Computed values

formula	case	functional	remark	result
an isolated pair of neutral Mg and Ni atoms	lowest electronic state found, classical scattering by the repulsive part of the potential, by centre-of-mass energy	scalar-relativistic PBE0	not checked against measurements	momentum-transfer cross section (at 100 eV) 2.76 Å²; momentum-transfer cross section (at 300 eV) 1.64 Å²; momentum-transfer cross section (at 1000 eV) 0.779 Å²; momentum-transfer cross section (at 3000 eV) 0.358 Å²
Cd–Sb pair (neutral atoms, isolated)	lowest-energy electronic solution found, classical scattering integral over the repulsive part of the pair potential, energy as ECM	scalar-relativistic Hartree-Fock	not checked against measurements	momentum-transfer cross section (at 100 eV) 5.51 Å²; momentum-transfer cross section (at 300 eV) 3.61 Å²; momentum-transfer cross section (at 1000 eV) 2.03 Å²; momentum-transfer cross section (at 3000 eV) 1.10 Å²
an isolated pair of neutral Nb atoms	lowest electronic state found, classical scattering by the repulsive part of the potential, by centre-of-mass energy	scalar-relativistic CCSD(T)	not checked against measurements	momentum-transfer cross section (at 100 eV) 4.44 Å²; momentum-transfer cross section (at 300 eV) 2.99 Å²; momentum-transfer cross section (at 1000 eV) 1.71 Å²
Ge–In pair (neutral atoms, isolated)	lowest-energy electronic solution found, classical scattering integral over the repulsive part of the pair potential, energy as ECM	scalar-relativistic PBE0	not checked against measurements; the basis may hold a barely bound electron too tightly	momentum-transfer cross section (at 3000 eV) 0.845 Å²